InAl3P4 (space group R3m) was studied in PBEsol, where its CBM effective mass equals 0.33 mₑ.
Within HSE06@PBE, MgBe2N2 (space group P-3m1) is found to have a calculated minimum vertical band gap of 6.516 eV.